We ran HSE06 hybrid DFT on monoclinic Pb2NaO6I in P21/c and found that its calculated largest energy gap near the Fermi level is 4.436 eV and its calculated E_LUMO − E_HOMO is 4.436 eV. We ran TASK on Fe substituting for Nb in NbS in P-6m2 (25% Fe) and found that its density of states N(E) averaged over approximately EF ± 0.4 eV is 0.527 states/eV per atom, its near-EF spin polarization is -19.26 %, its net spin magnetization integrated over the cell is 2.808 μ_B and its largest on-site spin moment is 2.932 μ_B. When bismuth incorporated on the tin sublattice (site 1 of 3) in monoclinic Sn3Si5 in Pm (site fraction 1/12) is calculated with HSE06 hybrid DFT (remark: doubtful: it includes the strain energy of another functional's geometry), the substitution energy E_sub is 1.3 eV. When a neutral sodium vacancy defect in orthorhombic Pd3Na2O4 in Immm (simulation box of 36 atoms) is calculated with DD-RSH-CAM, the calculated E_LUMO − E_HOMO is 0.000 eV.